4H-SiC, Mg replacing Si (Mg_Si), 4H polytype, charge 0, spin 1, on the quasi-cubic site of Si, about Cs symmetry, nucleus: C with 4 Si at 1.88 to 1.90 Å, 2.89 Å from the atom with the most spin, mean of 2 alike
functional: r2SCAN on HSE06 geometries
remark: in a test radical the isotropic part was over 25% off the all-electron value
carbon-13 contact hyperfine coupling: 8.44 MHz
dipolar ¹³C hyperfine coupling constant T (A∥ = a_iso + 2T): 3.38 MHz

diamond (C), O–vacancy pair (O_C–Va_C), charge -1, spin 3/2, about Cs symmetry, nucleus: C with 4 C at 1.54 to 1.56 Å, 4.71 Å from the atom with the most spin, mean of 2 alike
functional: r2SCAN on HSE06 geometries
remark: the ground state is unsure; in a test radical the isotropic part was over 25% off the all-electron value
carbon-13 contact hyperfine coupling: 10.6 MHz
dipolar ¹³C hyperfine coupling constant T (A∥ = a_iso + 2T): 1.33 MHz